Calculated properties

| Crystal | System | Functional | Remark | Shortest Al–Cl bond length [angstrom] | Al-Cl bond length (max) [angstrom] | Shortest adsorbate–surface Al–Ru distance [angstrom] | Longest adsorbate–surface Al–Ru bond [angstrom] | z − z(top heavy atom of the adsorbate-free surface) [angstrom] |
|---|---|---|---|---|---|---|---|---|
| bare Ru(0001) surface | Al atom (bonded to 3 Cl, and to 3 Ru of the surface) of intact adsorbed AlCl3, adsorption density 0.99 nm⁻² | r2SCAN+rVV10 | at best metastable, as a reacted form is lower | 2.11 | 2.28 | 2.49 | 2.93 | 2.2 |